r2SCAN meta-GGA predicts that orthorhombic FeMn4Nb2B2 (#59) has a net spin moment of 0.00 Bohr magnetons per atom.

r2SCAN meta-GGA predicts that LaFeH7 (R3m) has a ΔEf of -0.33 eV/atom.

PBEsol, Reuss's bound at 300 K predicts that Mg4Zr5Ni6 (Amm2) has a PBEsol Reuss bulk modulus KR at 300 K of 105 GPa.

r2SCAN meta-GGA gives tetragonal CuYAs2 (#129) a shear modulus G of 45 GPa and a Young modulus of 117 GPa.

DD-r2SCANH with spin-orbit coupling predicts that double perovskite BiNaCs2F6 has an energy by which the lowest direct gap exceeds the band gap with the DD-r2SCANH functional of 0.40 eV.

r2SCAN+rVV10 gives orthorhombic SnCsBr3 (#55) a ρ_calc of 4.23 g/cm^3 and a crystal binding energy relative to isolated atoms of 3.08 eV/atom.

r2SCAN meta-GGA gives orthorhombic Mo2VTaB4 (#38) a shear modulus G of 214.6 GPa and a Young modulus of 522 GPa.

r2SCAN meta-GGA predicts that ScIrS3 (Pnma) has a ρ_calc of 6.38 g/cm^3, a decomposition energy (negative if stable) of 139 meV atom⁻¹ and a crystal binding energy relative to isolated atoms of 5.22 eV/atom.

r2SCAN meta-GGA predicts that NiPb3 (Cmce) has a ΔEf of 0.08 eV/atom.

DFT (PBE) gives BaNiO3-type TiBaSe3 a ρ_calc of 5.33 g/cm^3, a decomposition energy (negative if stable) of 11 meV atom⁻¹, a crystal binding energy relative to isolated atoms of 4.52 eV/atom and a total density of states (TDOS) at EF of 0.303 per eV per atom.

r2SCANh predicts that SrLu2Al2O7 (Cmcm) has a theoretical minimum direct band gap of 6.40 eV and a ρ_calc of 7.70 g/cm^3.

r2SCAN meta-GGA predicts that orthorhombic TiAlCsO4 (#44) has a ΔEf of -3.06 eV/atom.

r2SCAN meta-GGA gives La2MnCrO6 (P-1) a volume of 11.9 Å^3/atom.

r2SCAN+U predicts that orthorhombic CoGeF8 (#44) has a max. atomic moment of 2.27 Bohr magnetons, a μ_0M_s of 0.00 T and a magnetic energy difference ΔE = E_other − EFM (lowest-energy other order) of -6 meV per magnetic atom.

r2SCAN meta-GGA gives cubic OsLaRa2O6 (#225) a ρ_calc of 8.94 g/cm^3 and a crystal binding energy relative to isolated atoms of 5.83 eV/atom.

r2SCAN+U fit to orders gives rhombohedral MnSO3 (#148) a magnon band width W_mag (fit to spin configurations) of 4 meV, a Curie–Weiss temperature ΘCW from exchange parameters fitted to magnetic orderings of -45 K, a magnon speed from a fit to the energies of magnetic configurations of 1.7 km s⁻¹ and a MFA antiferromagnetic transition temperature T_N by energy-mapping analysis of 44 K.